ZrHfO4 (space group Pc, no. 7), Y_{Hf}-Ti_{Hf}, polar orthorhombic phase, Hf and Zr in alternate (001) planes, charge 0, spin 1/2, about C1 symmetry, nucleus: Y with 7 O at 2.14 to 2.55 Å, part of the defect, 4.67 Å from the atom with the most spin
functional: DD-PBE0 on HSE06 geometries
remark: hardly checked against measurements for such a metal; a lower, rearranged state exists; the isotropic part lacks core polarization
isotropic hyperfine constant a of yttrium-89: -1.49 MHz
anisotropic ⁸⁹Y hyperfine parameter b (A∥ = a + 2b): -0.96 MHz

ferroelectric Pca2_1 Hf0.5Zr0.5O2(001) film sandwiched between Ta-terminated TaN(111) electrodes under short-circuit conditions, 8 cation planes thick, ordered alloy, rock-salt TaN strained to fit the film, abrupt single-domain model, polarization counted from cubic fluorite, with 1/2 F added for each outermost cation at its top interface, polarized toward the top interface, at the interface that the polarization points away from
functional: r2SCAN+rVV10
remark: not checked against measurements; an electrode reconstructed
N_contacts/A for Hf(film)–Ta(electrode): 13.9 per nm²
shortest distance from a film hafnium atom to an electrode tantalum atom: 2.94 Å
average Hf–Ta contact length (Hf in the film, Ta in the electrode): 3.52 Å

amorphous In-Ga-Zn oxide (In:Ga:Zn = 2:3:1), O atom (neighbours Ga at 1.83 Å (which has 4 O), Ga at 1.86 Å (4 O), Ga at 1.92 Å (5 O)), defect-free, quenched sample 8, 1 eV broadening, energy scale calibrated to ZnO's measured peak
functional: LAK with a full core hole on r2SCAN geometries
remark: such values missed their lab check; a learned potential made the glass
onset energy of the oxygen K-edge NEXAFS spectrum at the 0.25 Mb level: 533.11 eV
centroid energy of the O K-edge absorption spectrum between 528 and 548 eV: 539.01 eV
1st peak energy in O K-XANES (of 2 peaks): 537.8 eV
O K-edge XAS peak position (peak 2 of 2): 542.9 eV

gas-phase proton-transfer reaction Sn(NH2)Cl3 + NH3 → Sn(NH2)2Cl2 + HCl
functional: CCSD(T)//ωB97X-D3(BJ)
remark: the same calculation in ωB97M-V missed its lab check on activation energies; the saddle lies below the separated products; its basis overbinds saddles with such heavy atoms, so the barrier is probably too low
enthalpy of activation at 298 K (singlet pathway, from separated reactants): 41.2 kJ mol⁻¹

bare W(110), ordered monolayer of the carboxylic acid C9H18O2 (R-COOH → RCOO* + ½ H2, R = octyl)
functional: r2SCAN+rVV10 on rev-vdW-DF2 geometries
remark: not checked against measurements; a small difference, which magnifies errors; at one density or more, a carboxylate has bent over, and binds through its carbon too
differential reaction energy per molecule from 4.04 to 4.72 molecules/nm² (negative = favorable): -3.6 eV

reaction Ru(chd)(CO)3* → Ru(cyclo[CH2CHCHCHCHCH])(CO)3* + H* on Al-terminated RuAl(100) precovered with 1.9 CH3CH(CH2)CH3 per nm², 1.61 nm² cell, chd: 1,3-cyclohexadiene
functional: optB88-vdW//rev-vdW-DF2
remark: the same calculation in rev-vdW-DF2 missed its lab check on clean surfaces' barriers; it binds differently on the clean surface
ETS(covered) − ETS(clean), both relative to the gas phase: 0.18 eV

non-crystalline In-Zn oxide of metal composition In:Zn = 1:5, O atom (bonded to 1 In and 3 Zn at 1.95 to 2.16 Å), sample 3, generated by quenching, no defect introduced
functional: r2SCAN with semicore states
remark: such values missed their lab check; a learned potential made the glass
¹⁷O quadrupolar coupling constant C_Q: 1.26 MHz

hydroxylated (101) face of α-cristobalite SiO2 with 4.9 OH nm⁻² present as single silanols, band of the O-H stretch of weakly hydrogen-bonded OH bonded to Si (the 2nd highest in wavenumber of 3 such; one mode per cell) at the reacting site after the step Hf-O-H* + HfCl4 → Hf-O-HfCl3* + HCl (earlier: HfCl4 binds at O-H and loses Cl as HCl, then H2O replaces the grafted group's Cl with OH, releasing HCl (three times)), computational cell 1.6 nm² in area
functional: r2SCAN+rVV10
remark: not checked against measurements; the product may have lower forms
out-of-plane IR intensity per cell: 160 km/mol

O vacancy near the interface of amorphous Al2O3 on one-layer WSe2, site in the amorphous Al2O3 film, 5.8 Å off interface 1, CN = 4 (Al)
functional: HISS
remark: one site in one model; an unsure charge correction; a lower structure may be missing; the same calculation in HSE06 missed its lab check
disproportionation energy U_eff for 2 D^q → D^(q+1) + D^(q−1), q = +1: -1.44 eV

ZnInGaO4 (space group R3m), S on O's site, ordered model, (1 Ga + 3 Zn)-coordinated O site, neutral
functional: HSE06 (partly with r2SCAN force constants) + T-matrix
remark: not checked against measurements; the real, disordered material conducts heat much less well
first (lowest) phonon-scattering resonance frequency, from phase shifts, whether sharp or broad: 2.6 THz

the reaction SiOC(CF3)(CHC(CF3)(O))* → hfac* + Si* on Rh(100), hfac: hexafluoroacetylacetonate
functional: harmonic transition-state theory on rev-vdW-DF2
remark: this method missed its lab check on barriers; the barrier may be too low, as DFT didn't follow the whole path
log10 of the rate constant of the forward reaction in s⁻¹ at 200 °C: 8.2
log10 of the rate constant of the forward reaction in s⁻¹ at 300 °C: 9.1
log10 of the rate constant of the forward reaction in s⁻¹ at 400 °C: 9.7
log10 of the reverse reaction rate per site in s⁻¹ at unit coverages and 300 °C: 5.4

gaseous Y(allyl)3, name: tris(allyl)yttrium
functional: binary-encounter-Bethe (BEB) theory on G0W0 levels//ωB97X-D3(BJ)
remark: not checked against measurements
electron-impact TICS at 8 eV: 0.188 Å²
electron-impact TICS at 10 eV: 1.76 Å²
electron-impact TICS at 12 eV: 3.41 Å²
electron-impact TICS at 15 eV: 6.93 Å²
electron-impact TICS at 20 eV: 13.4 Å²
electron-impact TICS at 30 eV: 22.5 Å²

In at the Σ7 (321)[-111] symmetric tilt grain boundary in fcc Cu, one solute atom per 0.96 nm²
functional: r2SCAN
remark: this method missed its lab check
E_seg,min (from a bulk Cu substitutional site, negative if bound): -0.77 eV

cubic BN (space group F-43m, no. 216), N_{i}, M_tot = 2 μ_B at q = +1, M_tot = 1 μ_B at q = 0
functional: r2SCAN
remark: this method missed its lab check
(+1/0) level relative to the valence band maximum: 1.32 eV
donor ionization energy (+1/0): 3.68 eV

cubic Zn3MgSe4 (space group P-43m, no. 215), Ru_{Zn}, ordered alloy, under the most favorable growth conditions for the defect, Δμ_Ru = 0 eV and Δμ_Zn = -0.92 eV relative to the elemental phases
functional: r2SCAN with HSE06 band edges
remark: not checked against measurements
formation energy at the VBM for charge state +2: 0.73 eV
formation energy at the VBM for charge state +1: 1.31 eV
formation energy at the VBM for charge state 0: 2.33 eV
formation energy at the VBM for charge state -1: 4.42 eV
formation energy at the VBM for charge state -2: 7.68 eV
formation energy with the Fermi level at midgap: 2.33 eV

CH3OH* dissociating to CH2OH* + H* on Ru(0001) at 1.9 chd/nm², 1.59 nm² cell, chd: 1,3-cyclohexadiene
functional: RPBE//rev-vdW-DF2
remark: any barrier to entering the layer is left out
transition-state energy relative to the gas-phase reactant: 1.12 eV